hexagonal WLaGe<sub>3</sub> (space group P6<sub>3</sub>/mmc) / r²SCAN / zz component of the Ge electric-field-gradient tensor in its principal axis system 5.64 ×10²¹ V/m² / EFG asymmetry parameter η at the Ge site 0.34 / size of the Ge NMR quadrupolar coupling C<sub>Q</sub> 26.7 MHz / maximum germanium nuclear quadrupole resonance (NQR) frequency 4.41 MHz
La2Au4Zn3Sn (space group P-4m2) / r²SCAN / ħω_p 3.85 eV / RMS Fermi velocity 4.80 ×10⁵ m/s / product of resistivity and mean free path 16.8 ×10⁻¹⁶ Ω m² / ω<sub>p</sub>,min 2.15 eV / Drude plasma energy (maximum over directions) 4.47 eV / product of resistivity and electron mean free path along the most favourable axis 12.5 ×10⁻¹⁶ Ω m²
tetragonal AgGe<sub>4</sub>Te<sub>5</sub> (space group I4/mmm) / r2SCAN+rVV10 / ΔE<sub>f</sub> -0.03 eV atom⁻¹
Sc4Mg3Al (space group R-3m) / r²SCAN / real part of the dielectric constant at a wavelength of 633 nm -3.9 / absorptive part ε<sub>2</sub> of the complex permittivity for 633 nm light 19
La2Mg6Si3 (space group P-62m) / r²SCAN / elastic stiffness C11 111 GPa / elastic stiffness C12 25.3 GPa / elastic stiffness C13 32.1 GPa / elastic stiffness C33 116 GPa / elastic stiffness C44 47.0 GPa
monoclinic Au<sub>9</sub>Mg<sub>2</sub> (space group C2/m) / r²SCAN / unscreened Drude plasma energy 6.66 eV / minimum principal-axis bare plasma energy ħω_p,min 6.16 eV / localized surface plasmon resonance quality factor −ε<sub>1</sub>/ε<sub>2</sub> at 633 nm 2.2 / opaque-surface solar absorptance α<sub>sol</sub> 22 % / luminous transmittance T<sub>lum</sub> for a 10 nm thin film 45 % / width of the hyperbolic frequency range 0.00 eV
triclinic C<sub>15</sub>H<sub>13</sub>FO<sub>2</sub> (space group P-1) / HSE / computed direct band gap 4.24 eV / computed SOC-corrected band gap 4.20 eV
Sr2Zn2In3 (space group Cmcm) / r²SCAN / ε<sub>2</sub>^inter(0.5 eV) 76 / ε<sub>2</sub>^inter(0.75 eV) 38 / ε<sub>2</sub>^inter(1 eV) 23 / ε<sub>2</sub>^inter(1.25 eV) 24 / ε<sub>2</sub>^inter(1.5 eV) 21 / ε<sub>2</sub>^inter(2 eV) 22
hexagonal BaAt<sub>2</sub> (space group P-62m) / r2SCAN+rVV10 / minimum Ba–At interatomic distance 3.55 angstrom
triclinic C<sub>26</sub>H<sub>34</sub>Cl<sub>2</sub>N<sub>6</sub>O<sub>4</sub> (space group P-1) / r2SCAN+rVV10 / volume 9.1 Å³ per atom
Cs3Ag2O4 (space group Cmcm) / HSE / maximum absolute local magnetic moment on Ag (atomic-sphere integration) 0.41 μB / maximum absolute local magnetic moment on O (atomic-sphere integration) 0.18 μB
monoclinic AgKRbH<sub>3</sub> (space group P2<sub>1</sub>/m) / r²SCAN / per-atom electron population of the occupied Rb(4p) states 6.0 / occupied Rb 4p band center relative to the valence band maximum -10.37 eV / per-atom electron population of the occupied K(3p) states 6.0 / occupied K 3p band center relative to the valence band maximum -12.88 eV / per-atom electron population of the occupied Ag(4d) states 9.8 / occupied Ag 4d band center relative to the valence band maximum -2.75 eV